Calculated properties

With HSEsol, we obtain for Ga4BAs5 (space group I-4m2, no. 119) a calculated electronic band gap of 1.21 eV. Calculations on SrCaHg2Sn2 intermetallic (space group P3m1, no. 156) with PET-OMAD-S (machine-learned potential) yield a volume per atom of 26.6 Å3/atom. Calculations on CdCa2AsSb (space group Cmc21, no. 36) with DFT (r2SCAN) (remark: doubtful) yield a static dielectric constant κ of 16.8. With DFT (LDA), we obtain for Nb2HfSi2C5 (space group P3m1, no. 156) an electronic DOS in a window of about ±0.2 eV centered on the Fermi energy of 0.348 states/eV per atom. Calculations on Ba2Sb2O5 (space group P21/c, no. 14) with DD-PBE0 yield a calculated electronic band gap of 3.25 eV. With hybrid DFT (HSE06), we obtain for GaAlAsBi (space group Pmc21, no. 26) (same cell size and shape as GaAlAsSb) a calculated min. direct gap of 0.385 eV. Calculations on Pt3In4 intermetallic (space group Cmmm, no. 65) with OFR2 (remark: doubtful: it includes the strain energy of another functional's geometry) yield a ΔH_f of -0.47 eV atom⁻¹. Calculations on cadmium mercury telluride (CdHgTe2) (space group R3m, no. 160) with Stillinger-Weber (force field) yield a volume per atom of 33.8 Å3/atom. With hybrid DFT (HSE06), we obtain for perovskite AlTi3C (-1.2% equibiaxial strain in (001)) a calculated electronic band gap of 0.00 eV. With hybrid DFT (HSE06), we obtain for CsRbCd2P2 (space group P4mm) (-0.8% biaxial strain in the (001) plane) a lowest Γ-point phonon frequency excluding acoustic modes (imaginary reported as negative) of 59.80 cm-1. With r2SCAN+D4, we obtain for bismuth selenoiodide (BiSeI) (space group P63mc, no. 186) a ΔH_f of -0.61 eV atom⁻¹. In the lab, BiSeI (Pnma) shows a formation enthalpy of -27.2 kcal/mol, or -0.393 eV/atom (vapour pressure measurement). Calculations on Ba3O2Se (space group P-3m1, no. 164) with hybrid DFT (HSE06) yield a calculated min. direct gap of 2.775 eV.